Simulation summary

[r2SCAN+rVV10] amorphous Al2O3 with 7.2 OH per nm², bis(tert-butylimido)bis(dimethylamido)molybdenum adsorbed on a full inhibitor layer of aniline (bound by aniline + OH* → C6H6N* + H2O; 4.5 per nm²), 1.11 nm² cell (remark: crowded by its periodic images; one patch of a glass that a learned potential made; the slab has a lower form): shortest distance from the molecule's Mo to an inhibitor's H = 3.18 Å, height of the precursor's Mo relative to the undisturbed layer's topmost non-H atom = 3.9 Å, Bader net charge of the adsorbate = 0.01 e
[r2SCAN+rVV10] clean (110) facet of Mo, tricarbonyl(cycloheptatriene)molybdenum adsorbed on a full inhibitor layer of butanal (bound by butanal → C4H7O* + ½ H2; 5.9 per nm²), less one molecule per cell,, surface cell area 1.54 nm²: shortest distance from the molecule's Mo to an inhibitor's H = 3.30 Å, height of the precursor's Mo relative to the undisturbed layer's topmost non-H atom = 2.2 Å, Bader net charge of the adsorbate = -0.04 e